Computed values

formula, symmetry, functional, remark, net magnetic moment μ [Bohr magnetons per atom], expt.
Ba₂GeO₃, "Pm, No. 6", DFT-r2SCAN, -, 0.0, -
B2 MgAu, Pm-3m, DFT-r2SCAN, -, 0.0, -
MgGa₂O₂, "Cm, No. 8", DFT-r2SCAN, -, 0.0, -
Al₃CrO₆, "P3̄1c, No. 163", r2SCAN+U, -, 0.0, -
CrThN₂, "P4/mmm, No. 123", DFT-r2SCAN, -, 0.0, -
Au2RuSe3, P1, r2SCAN+rVV10, -, 0.0, -
Fe₂GeO₅, "P1̄, No. 2", r2SCAN+U, -, 0.0, -
NaHgAs, "P6₃mc, No. 186", r2SCAN+rVV10, -, 0.0, -
LiBi₂AsTe₂, "P3̄m1, No. 164", r2SCAN+rVV10, -, 0.0, -
CuHfF₂, "P4̄, No. 81", DFT-r2SCAN, the magnetic order is undecided, 0.0, -
RuIrTaSe6, C2/m, r2SCAN+rVV10, -, 0.0, -
AgZn₂InSe₄, "P3m1, No. 156", r2SCAN+rVV10, -, 0.0, -
LiNbO3-type FeInO3, R3c, r2SCAN+U, -, 0.0, -
Ba₂PF, "P2₁/c, No. 14", DFT-r2SCAN, -, 0.0, -
In2Sn2S5, Pmmn, r2SCAN+rVV10, -, 0.0, -
Ta₁₂B₂N₅, "Cm, No. 8", DFT-r2SCAN, -, 0.0, -
gamma′-Fe4N, Pm-3m, DFT-r2SCAN, -, 2.2, saturation moment per atom 1.78 μB
Mo₂TcNi₃Si₃, "Pnma, No. 62", DFT-r2SCAN, the magnetic order is undecided, 0.0, -
Cs3SmSb2, P-43m, r2SCAN+rVV10, 4f moments left out, 0.0, -
Pt2TiSiS6, Cmcm, r2SCAN+rVV10, the magnetic order is undecided, 0.0, -
Zn₃RuO₅, "P6₃/mmc, No. 194", DFT-r2SCAN, the magnetic order is undecided, 0.2, -
CaAu₃BiF₂, "P2₁/c, No. 14", DFT-r2SCAN, -, 0.0, -
SbSiSe₄, "C2/m, No. 12", r2SCAN+rVV10, -, 0.0, -
AlSi₃, "P6₃/mmc, No. 194", DFT-r2SCAN, -, 0.0, -